DFT results

Calculations on Fm-3m MgO(100) on F-43m TiNiSn(100) with r2SCAN+rVV10 yield a work of separation of 0.929 J/m², a shortest distance across of 1.94 Å and an interface dipole of -1.11 eV.